Simulation summary

1. cubic K₃AsSe₃ in P2₁3: r²SCAN+rVV10 (remark: without LO-TO splitting) top zone-centre optical mode 250 cm^-1
2. orthorhombic NbGd₃O₇ in Cmcm: r²SCAN (remark: has imaginary modes; without LO-TO splitting) top zone-centre optical mode 832 cm^-1